Calculations on RhCoPt2 (C2/m) (uniaxial strain ∥ [001]: +2%, transverse dimensions constant) with DFT (PBE) yield a computed bandgap energy of 0.00 eV.